ωB97M-V//ωB97X-D3(BJ) predicts that gaseous Co(NO) (name: nitrosylcobalt) (remark: a ground state's spin is unsure; spin-contaminated; lacks the spin-orbit correction) has a Co 4s contribution to the orbital from which the electron is removed in vertical ionisation of 51 %, a Co 3d contribution to the orbital from which the electron is removed in vertical ionisation of 42 % and an RMS radius of the vertically ionized orbital of 1.4 Å.
r2SCAN gives an In atom (bonded to 6 O; 3.82 Å from the defect) at an O vacancy with one H 2.8 Å away (charge -1; as H on metal; the missing O was bonded to 3 Ga; the metals nearest to the vacant site are Ga at 1.5 Å, Ga at 1.7 Å, Ga at 2.2 Å, Ga at 3.2 Å and Ga at 3.3 Å) in amorphous In-Ga-O with In:Ga = 1:5 (remark: such values missed their lab check, which had only other elements; a learned potential made the glass; metals trap two of the electrons, and in HSE06 such forms are almost never as stable as charge +1) a quadrupole coupling constant C_Q of ¹¹⁵In of 113 MHz and a quadrupolar asymmetry parameter η_Q of 0.31.
HSE06 on r2SCAN+rVV10 geometries predicts that tetragonal ZrO₂ in P42/nmc with Al at 6.25% and Si at 3.12% of the cation sites and O vacancies at 1.56% of the O sites for charge neutrality (0 GPa, Zr₂₉Al₂SiO₆₃ quasirandom supercell, single configuration) (remark: not checked against measurements; the polar phase is strongly distorted) has an E_HOMO − E_HOMO(polar Pca2_1 phase), anion-aligned of -0.04 eV and a lowest unoccupied level relative to that of the polar Pca21 phase, aligned at the anions of 0.33 eV.
rev-vdW-DF2 predicts that subsurface interstitial O under the Si/Ti-terminated C54-TiSi2(131) surface (axes a < b < c, the most weakly bound atom of an adsorbed layer of 5.4 O atoms/nm² (4 per cell), with the others left on the surface, most stable site 2.15 to 4.3 Å deep) has a z(O) − z(top atoms of clean surface) of -2.87 Å, a distance between O and the closest Si atom of 1.75 Å, a distance between O and the closest Ti atom of 1.99 Å, a distance from O to its nearest O neighbor in the adlayer of 4.00 Å and a net charge on oxygen (Bader partitioning) of -1.65 e.
PBEsol gives wurtzite ZnO in which Li replaces 8.33% of the cations and 4.17% of the O sites are left vacant for charge compensation (zero external stress, single Zn₄₄Li₄O₄₆ SQS cell, concerted ferroelectric switching via layered hexagonal geometry) (remark: not checked against measurements) a ferroelectric switching barrier of 94.6 meV per formula unit, an end-point energy difference of the switching path (final minus initial) at fixed dopant arrangement of 14.6 meV per formula unit and a spontaneous polarisation along c, taken as half the switched charge of 81.5 μC/cm².
r2SCAN gives the Ni_Zr defect in B1 ZrN (remark: not checked against measurements) a strain derivative of the formation energy under tensile biaxial strain in the (001) plane of 19 meV/% and a strain coefficient of the formation energy for uniaxial stress along [100], tension positive of 8 meV/%.
HSE06 on r2SCAN geometries predicts that an O atom (bonded to 2 In and 2 Ga; 3.38 Å from the defect) at an O vacancy (charge 0; the missing O was bonded to 2 In and 1 Zn; nearest metals In at 1.9 Å, Zn at 2.3 Å, Zn at 2.6 Å, In at 2.7 Å and Zn at 3.2 Å) in amorphous In-Ga-Zn oxide (In:Ga:Zn = 2:1:2) (remark: such values missed their lab check; a learned potential made the glass; it may ionize in a larger cell) has a NQCC C_Q for ¹⁷O of 4.03 MHz.
RPBE on r2SCAN geometries gives the Cd_Al defect in RhAl in Pm3̄m, no. 221 (chemical-potential range limited by precipitation of the pure elements or by vacancies forming spontaneously, without other compounds as competing phases) (remark: not checked against measurements) a defect formation energy of dissolved Cd, Rh-rich chemical potentials, bulk Cd reference of 0.14 eV and a defect formation energy of dissolved Cd, Al-rich chemical potentials, bulk Cd reference of 1.73 eV.